- Ba2HfZrS6 (barium hafnium zirconium sulfide) (space group P2_1/c, No. 14): rev-vdW-DF2 (remark: doubtful: it includes the strain energy of another functional's geometry) enthalpy of mixing ΔH_mix from the Pnma end members BaZrS3 and BaHfS3 -0.577 meV/atom